Calculations on outward migration of nitrogen at the Si-terminated (112) face of tetragonal WSi2 (4 N adatoms per cell (4.8 per nm²), the least tightly bound one going from its lowest-energy absorbed state 2.15–4.3 Å deep to the lowest-energy one up to 2.15 Å deep, the rest staying on the surface) with r²SCAN+rVV10 + harmonic transition-state theory on rescaled rev-vdW-DF2 geometries and vibrations (remark: not checked against measurements) yield a common logarithm of the first-order rate constant (s⁻¹) at 200 °C of 6.6, a common logarithm of the first-order rate constant (s⁻¹) at 300 °C of 7.8 and a common logarithm of the first-order rate constant (s⁻¹) at 400 °C of 8.6.

Calculations on an O vacancy with added H near the interface of orthorhombic HfO2(100) on amorphous SiO2 (0.7 Å into the orthorhombic HfO2 from interface 1) with r²SCAN (remark: one site in one model; the defect moves or rebonds away from this site; the passivant doesn't stay bonded at the defect; its depth differs with its charge; not checked against measurements) yield a binding energy (positive if bound) relative to interstitial H 6.1 Å into the orthorhombic HfO2 (Fermi level at the VBM of orthorhombic HfO2) of 0.57 eV and a binding energy (positive if bound) relative to interstitial H 6.1 Å into the orthorhombic HfO2 (Fermi level at mid-gap of orthorhombic HfO2) of 0.57 eV.

With RPBE + transition-state theory with a kT/h prefactor, we obtain for a regular Si-Ge bond near the interface of SiO2 on Ge(001) (0.2 Å into the amorphous SiO2 from interface 2, total charge 0, reaction: Si-Ge + HF → Si-F + H-Ge) (remark: one path at one site in one model; an end point may not be fully relaxed; not checked against measurements) a zero-point-corrected log10 of the reverse reaction rate in s⁻¹ at 125 °C of -4.8 and a zero-point-corrected log10 of the reverse reaction rate in s⁻¹ at 400 °C of 2.7.

Calculations on the ligand transfer F* + Al(C2H5)3 → C2H5* + AlF(C2H5)2, which hands C2H5 to a top Al atom (originally bonded to 3 O and 3 F) on fluorinated α-Al2O3(0001), with 15.3 F per nm² (1.37 nm² cell) with r²SCAN+rVV10 yield a r(C-Al) at the TS, bond formed of 2.13 Å, a r(Al-F) at the TS, bond formed of 2.05 Å, an Al-C separation at the saddle point (bond broken in the reaction) of 2.13 Å, a F-Al separation at the saddle point (bond broken in the reaction) of 1.76 Å and a lower bound on the magnitude of the transition-state imaginary frequency of 93 cm⁻¹.

Calculations on an O atom (bonded to 1 Ga at 1.99 Å, 2 Zn at 2.03 to 2.04 Å and 1 Sn at 2.17 Å; bonded to the added Sn; 2.4 Å into the amorphous InGaZnO4 from the interface) at Sn on Ga's site with added H (charge +2; 2.0 Å into the amorphous InGaZnO4 from the interface) in a stack of amorphous Al2O3 film on amorphous InGaZnO4 with PBEsol ΔSCF on HSE06 geometries (remark: atoms' shifts narrowly missed their lab check; one small model of the interface; includes a wider rearrangement of the stack) yield a defect-induced shift in the O 1s binding energy of the same atom of 0.67 eV, an O 1s chemical shift due to initial-state effects, relative to the same atom in the defect-free system of 0.75 eV and a final-state (screening) contribution to the O 1s binding energy shift relative to the same atom in the defect-free structure of -0.08 eV.

Calculations on a Zn atom (bonded to 4 O; 3.33 Å from the defect) at an O vacancy holding one H (charge +1; as H on metal; the missing O was bonded to 1 In, 1 Ga and 1 Zn; nearest metals Ga at 1.7 Å, In at 2.3 Å, Zn at 2.4 Å, In at 3.3 Å and Zn at 3.3 Å) in amorphous In-Ga-Zn oxide (In:Ga:Zn = 2:1:2) with HSE06 on r²SCAN geometries (remark: such values missed their lab check; a learned potential made the glass; the sign means little, as η is near 1) yield a C_Q(⁶⁷Zn) of 10.8 MHz.

Calculations on the etch step (*O)2SiCl2 + HCl(g) → (*O)SiCl3 + *OH (HCl breaking the Si-O back bond) on hydroxylated α-quartz SiO2(0001) (9.7 geminal silanols/nm²) (periodic slab with a lateral area of 1.44 nm²) with HSE06-D3(BJ)//r²SCAN+rVV10 with a ωB97M-V cluster correction (remark: not checked against measurements) yield an E_ads of the reactant (negative if bound) of -0.26 eV and a product energy relative to the separated reactants of 0.96 eV.

With CCSD(T)//ωB97X-D3(BJ), we obtain for the gas-phase dissociative ionization e⁻ + AsH(NEtMe)2 → AsH(NEtMe)⁺ + NEtMe + 2 e⁻ (remark: not checked against measurements) an Eth (thermochemical, 0 K) of 8.94 eV.

Calculations on the oxygen interstitial (O_i) in the vicinity of the SiO2–4H-SiC(11-20) interface (in a-SiO2, 0.8 Å from interface 1, nearest neighbours 2 Si (q = 0) and 2 Si (q = -2), EF at the top of the 4H-SiC valence band, vs. O2 molecules) with HSE (remark: one site in one model; its rebonding leaves an atom further out short of a bond; its depth differs with its charge; not checked against measurements) yield an E^f (q = -1) of 1.36 eV.

With rev-vdW-DF2//r²SCAN+rVV10, we obtain for the ligand transfer F* + AlCl3 → Cl* + AlFCl2, which hands Cl to a top Ga atom (originally bonded to 3 F and 2 O) on fluorinated β-Ga2O3 (010) surface with an F coverage of 11.6 nm⁻² (lateral cell area of 1.37 nm²) (remark: r2SCAN+rVV10 missed its lab check on barriers; a higher saddle may lie on the way; a more strongly bound state lies off this path; the surface is metastable, as it has a lower form) an Ea,overall (largest rise from any state to a later one, incl. desorption) of 1.53 eV.

Calculations on H at a vacancy trap on the Nb sublattice of Nb4N3 (space group I4/mmm) (minimum-energy V_Nb site, H neighbors: 5 Nb) with r²SCAN+rVV10 on rescaled r²SCAN geometries (remark: not checked against measurements) yield a binding energy of interstitial hydrogen to the vacancy excluding ZPE (positive for attraction) of 0.21 eV and an energy released when the vacancy captures an interstitial H atom (positive if exothermic, with r²SCAN zero-point correction) of 0.22 eV.

With rev-vdW-DF2, we obtain for the band of the Hf-N stretch of N bonded to two C, Hf and Ir (mixed with the skeletal bend at N bonded to two C, Hf and Ir; one mode per cell) at the reacting site after the step Hf(NMe2)4 → Hf(NMe2)3* + NMe2* on clean (111) surface of iridium (lateral cell size 1.0 nm²) (remark: such values missed their lab check in r2SCAN+rVV10; the product may have lower forms) a harmonic frequency of 514 cm⁻¹.

With harmonic transition-state theory on rev-vdW-DF2, we obtain for the reaction MoO2(acac)2* → MoO2(acac)* + acac* on Mo(110) precovered with 1.7 acac per nm² (1.75 nm² cell, acac: acetylacetonate) (remark: this method missed its lab check on clean surfaces' barriers; the layer rearranges into a higher form than its reference, and a lower one may exist; the search may have missed a lower arrangement of the layer; may be too fast, as any rise to the separated fragments isn't counted) a lg(k_fwd/s⁻¹) at 200 °C of 1.9, a lg(k_fwd/s⁻¹) at 300 °C of 3.8, a lg(k_fwd/s⁻¹) at 400 °C of 5.2 and a base-10 logarithm of the reaction probability per incident gas molecule at 300 °C, if not blocked by the layer of 0.0.

With r²SCAN+rVV10, we obtain for Ta(NtBu)(NEt2)3 adsorbed on bare Pd(111) (molecular adsorbate, areal density 0.61 nm⁻²) an adsorbate charge state from Bader charge analysis (net charge, electron gain negative) of 0.43 e and a ΔΦ_ads of -1.49 eV.

Calculations on a Zn atom (with a share of the trapped electrons; neighbours O at 1.96, 2.01 and 2.16 Å; nearest metal Ga at 2.61 Å; 1.9 Å from the defect) at an O vacancy holding one H (charge -1; as H on metal; the missing O was bonded to 1 Ga and 3 Zn; nearest metals Ga at 1.7 Å, Zn at 1.9 Å, Zn at 2.1 Å, Zn at 2.3 Å and Ga at 3.5 Å) in non-crystalline Ga-Zn oxide of metal composition Ga:Zn = 1:2 with r²SCAN (remark: such values missed their lab check; a learned potential made the glass; metals trap two of the electrons, and in HSE06 such forms are almost never as stable as charge +1) yield a C_Q(⁶⁷Zn) of 18.6 MHz and an asymmetry parameter of the nuclear quadrupole interaction of 0.50.

Calculations on a nitrogen-on-oxygen substitution in HfZrO4 (space group Pc) (O site, 2 Hf + 1 Zr neighbours at a mean 2.11 Å, net moment 0 μB at charge +1 and 1 μB at charge 0) with DD-r²SCAN (remark: a lower electronic state was found; one charge is never the lowest (negative U); from an extrapolated curve; such values missed their lab check) yield a relaxation energy in charge state 0, from the equilibrium geometry of charge state +1 of 4.56 eV.